First-principles data

Formula; Symmetry; Case; Method; Remark; Result
HfCu2Al; #194; (10-10) face, 7.2 Å film; HSE06; doubtful: it includes the strain energy of another functional's geometry; surface energy γ 2.3 J m⁻²
NaCu2H2Se2O10; #12; V_Cu^0 defect, 34-atom cell; B1WC; -; "computed largest eigenvalue gap in the neighborhood of the Fermi level 2.107 eV; computed gap between the highest occupied and lowest unoccupied levels 0.764 eV; total spin magnetic moment of the cell 1 Bohr magnetons; max. atomic spin moment m_s 0.362 Bohr magnetons"
Y2Cr2CSi2; #12; (100) face, 4.3 Å film; PBEsol; -; "DOS near E_F (about ±0.2 eV) 0.826 states/eV per atom; spin polarization near E_F 15.82 %; max. atomic spin moment m_s 2.197 Bohr magnetons"
scheelite-type lanthanum arsenate; -; Ge_As defect, 1 in 4; PBEsol; -; "total spin magnetic moment of the cell 1 Bohr magnetons; max. atomic spin moment m_s 0.143 Bohr magnetons"
ZrNbFe2AsP; #31; -; HSE06; doubtful: it includes the strain energy of another functional's geometry; mixing enthalpy with respect to Pmn21 ZrNbFe2P2 and Pmn21 ZrNbFe2As2 11.23 meV/atom
RbO4Br; #62; H_i^0 defect, 48-atom cell; PBEsol; -; "total spin magnetic moment of the cell 1 Bohr magnetons; max. atomic spin moment m_s 0.227 Bohr magnetons"
TiCrIr6; #187; Fe_Ir defect (site 2 of 2), 1 in 18; r²SCAN; -; substitutional energy 0.5 eV
Ga6AlN7; #119; -; PBEsol; -; "elastic stiffness coefficient c13 149.0 GPa; elastic stiffness coefficient c33 270.8 GPa; elastic stiffness coefficient c44 154.5 GPa; Voigt-Reuss-Hill Poisson ratio ν_VRH 0.263; Vickers hardness predicted by an empirical model 16.20 GPa"
AgInSn; #160; (11-20) face, 8.4 Å film; BEEF-vdW; -; DOS near E_F (about ±0.2 eV) 0.389 states/eV per atom
MgZn3SeTe3; #8; Se_Te^0 defect (next to 2 Mg and 2 Zn), 32-atom cell; r2SCANh; -; "computed largest eigenvalue gap in the neighborhood of the Fermi level 2.049 eV; computed gap between the highest occupied and lowest unoccupied levels 2.049 eV"
Ca2NiCuSn4; #38; (010) face, 8.7 Å film; BEEF-vdW; -; WF 3.9 eV
TlSbF6 (thallium hexafluoroantimonate); #12; (100) face, 11.4 Å film; HSE06; -; computed minimum direct band gap 5.442 eV